ordered GeS<sub>0.5</sub>Te<sub>0.5</sub> (100) surface [P2<sub>1</sub>/m], film 11.5 angstroms in thickness by r2SCAN (remark: doubtful: the cells may differ in a second way, such as a distortion that only some of them made, so their differences needn't come from the stated change) → surface energy 0.01 J/m²
PdPt<sub>4</sub>Fe<sub>5</sub> (110) surface [P2/m], film 6.9 angstroms in thickness by EAM (force field) → surface energy 2.63 J/m²
ZnRh<sub>4</sub>Zr<sub>2</sub>Sc (11-20) surface [R-3m], film 9.0 angstroms in thickness by r2SCAN → surface energy 1.73 J/m²
Zn<sub>5</sub>Hf<sub>4</sub>Ca (110) surface [P4/mmm], film 7.0 angstroms in thickness by r2SCAN → surface energy 1.54 J/m²
CoRh (100) surface [I4<sub>1</sub>/amd], film 5.4 angstroms in thickness by r2SCAN (remark: doubtful) → surface energy 2.36 J/m²
NaPSe<sub>3</sub> (010) surface [C2/m], film 7.7 angstroms in thickness by GAM (remark: doubtful: it includes the strain energy of another functional's geometry) → surface energy 0.17 J/m²
Zn<sub>4</sub>CuIr<sub>3</sub> (100) surface [I4/mmm], film 8.4 angstroms in thickness by PBEsol → surface energy 1.82 J/m²
ordered Cd<sub>0.2</sub>Hg<sub>0.8</sub>S<sub>0.4</sub>Se<sub>0.6</sub> (100) surface [Imm2], film 4.3 angstroms in thickness by HISS (remark: doubtful: it includes the strain energy of another functional's geometry) → surface energy 0.18 J/m²
Co<sub>2</sub>HfP<sub>2</sub> (11-20) surface [P-3m1], film 12.7 angstroms in thickness by PBEsol → surface energy 2.18 J/m²
NiSi [P4/mmm], (110) surface, 9.2 Å film by PBEsol → surface energy 1.21 J/m²
FeCo5Ga4 [P4/mmm], (110) surface, 4.0 Å film by PET-OMat-S (machine-learned potential) → surface energy 1.56 J/m²
GaZn<sub>4</sub>Ca<sub>5</sub> (101) surface [P4/mmm], film 10.6 angstroms in thickness by vdW-DF (remark: doubtful: it includes the strain energy of another functional's geometry) → surface energy 1.01 J/m²
CuScBaSe<sub>3</sub> (010) surface [P2<sub>1</sub>/m], film 8.0 angstroms in thickness by TM (remark: doubtful: it includes the strain energy of another functional's geometry) → surface energy 0.65 J/m²
ordered Hg<sub>0.5</sub>Zn<sub>0.5</sub>Se (010) surface [Cm], film 4.1 angstroms in thickness by HSE06 → surface energy 0.17 J/m²
Sc2AgGa [P4/mmm], (110) surface, 9.3 Å film by SOGGA (remark: doubtful: it includes the strain energy of another functional's geometry) → surface energy 1.42 J/m²
InPd<sub>4</sub>Y<sub>5</sub> (101) surface [P4/mmm], film 10.3 angstroms in thickness by PBEsol (remark: doubtful: the cells may differ in a second way, such as a distortion that only some of them made, so their differences needn't come from the stated change) → surface energy 1.50 J/m²